First-principles data

Formula	Theory	Logarithmically averaged phonon energy ħω_log [meV]	λ_ep⟨(ħω)²⟩ [meV²]
MAX-phase Ti2GaN	GGA-PBEsol	28.5	376